Computed values

InGaZnO<sub>4</sub> (amorphous, quench rate = 270 K/ps), Zn atom (with a share of the trapped electrons; neighbours O at 1.99, 2.12 and 2.15 Å; nearest metal Zn at 2.50 Å; 1.81 Å from the defect) at an O vacancy holding one H (charge -1; as H on metal; the missing O was bonded to 1 In, 1 Ga and 2 Zn; nearest metals Zn at 1.7 Å, Zn at 1.8 Å, Ga at 1.8 Å, In at 2.6 Å and Zn at 3.3 Å)
functional: r2SCAN ΔSCF
remark: not checked against measurements; a learned potential made the glass; it may ionize in a larger cell; metals trap two of the electrons, and in HSE06 such forms are almost never as stable as charge +1; without the cell's charged background, about 0.2 eV higher per unit of positive charge
Zn 2p BE shift vs. mean Zn BE of the defect-free film: -0.12 eV